Simulation summary

An O atom (neighbours In at 1.99 Å (which has 4 O), In at 2.05 Å (5 O), In at 2.13 Å (6 O); 2.01 Å from the defect) at an O vacancy (charge +2; the missing O was bonded to 3 In; nearest metals In at 2.2 Å, In at 2.3 Å, In at 2.3 Å, In at 3.6 Å and In at 3.6 Å) in amorphous InGaO_x (In/Ga = 3/1) (spectral broadening 1 eV, measured ZnO peak used as the energy calibration standard) was studied in r²SCAN with a full core hole (remark: such values missed their lab check; a learned potential made the glass), where its onset of the O K-edge absorption (where the cross-section reaches 0.25 Mb) equals 531.13 eV, its centroid of the O K-edge absorption (over 528 to 548 eV) equals 538.77 eV, its peak energy of the O K-edge absorption (1st of 3 peaks) equals 533.5 eV, its peak energy of the O K-edge absorption (2nd of 3 peaks) equals 539.6 eV and its peak energy of the O K-edge absorption (3rd of 3 peaks) equals 545.8 eV.

Within PBE0-D3(BJ) on r²SCAN+rVV10 geometries, one NO molecule in SiOCN glass (H atomic fraction 11%, model stoichiometry Si40O40N18C10H14) (most stable site in a single supercell, center 2.82 Å from the nearest unperturbed host atom, shortest guest–host distance d(O–H) = 2.72 Å) (remark: not checked against measurements; the glass is a bond-switching model; the search can miss sites where the gas takes an electron or reacts) is found to have a solution energy (from the free gas, negative if bound) of -0.29 eV.

A Si dangling bond (backed by three Si, a model of the Pb1 centre) near the interface of nitrided SiO2 on Si(001) (0.6 Å into the Si from interface 2) was studied in hybrid DFT (HSE06) (remark: one site in one model; this method failed its lab check), where its transition level above valence band of Si (0/-1) equals 0.88 eV.

A vacancy–phosphorus defect pair (Vac_Si–P_Ge) in zinc-blende SiGe (space group F-43m) (ordered alloy phase, net charge +1) was studied in DFT (r2SCAN) (remark: such values missed their lab check; one k-point can split like atoms by about 0.3 eV), where its initial-state Ge 2p binding-energy shift from the perfect crystal (one atom 2.8 Å from the defect's centre) equals 0.52 eV, its initial-state Ge 2p binding-energy shift from the perfect crystal (mean over 2 atoms 3.0 Å from the defect's centre) equals 0.71 eV and its initial-state Ge 2p binding-energy shift from the perfect crystal (mean over 5 atoms 4.0 Å from the defect's centre) equals 0.22 eV.